Simulation summary

sodium yttrium oxide [C2/c], neutral interstitial H (H_i), 32-atom cell, μ_i = μ_i(pure element) by HSE06 (remark: doubtful: it includes the strain energy of another functional's geometry) -> energy of formation 2.76 eV
potassium hexabromoiridate(001) surface [C2/m], 17.8 Å thick layer by PBEsol -> magnetization M 0.10 μ_B/atom
tantalum(IV) selenide [Cm] by LDA -> average DOS within approximately ±0.4 eV of the Fermi level 0.665 states/eV per atom
Ga2Al4N3P3 [P3m1], Sn replacing Ga (SnGa) (4-fold site), 1 in every 8 substituted by PBEsol -> calculated gap between the highest occupied and lowest unoccupied levels 0.000 eV